Computed values

Ba6HgTe3I2 in C2/m; r²SCAN+rVV10; states at the Fermi level: 0.37 per eV per atom
NaCu2TaSe4 in P-42m; r²SCAN+rVV10; energy of formation: -0.72 eV/atom